compound  space group  system  method  remark  defect formation enthalpy ΔHf [eV]
SnGeSeTe  Pm  neutral Te-on-Sn antisite, 32-atom cell, from the pure elements  optB88-vdW  doubtful  1.5
MgInAl  I4mm  neutral In vacancy defect, 27-atom cell, from the pure elements  r2SCAN+D3(BJ)  doubtful: it includes the strain energy of another functional's geometry  0.7
Ba6PdAg5  C2/m  neutral Pd interstitial, 36-atom cell, from the pure elements  PBEsol  -  -0.1
La2Ag4ZnGa3  P-4m2  neutral Ga-on-Ag antisite defect (site 1 of 3), 30-atom cell, from the pure elements  r2SCAN  -  -0.7
trigonal Ge2Bi2Te5  -  neutral Li at an interstitial site, 36-atom cell, from the pure elements  rVV10  -  -0.9
V15Ru  Pm-3m  neutral C interstitial, 32-atom cell, Ru-rich  PBEsol  -  -0.7
ordered MoS1.75Te0.25  P3m1  neutral S vacancy defect (site 4 of 7), 36-atom cell, from the pure elements  HSE06+D3(BJ)  doubtful: it includes the strain energy of another functional's geometry  4.0
Zr3S2Se3Te  -  neutral Zr vacancy (next to 4 S and 2 Se) in a sheet, 27-atom cell, from the pure elements  PBEsol  -  5.8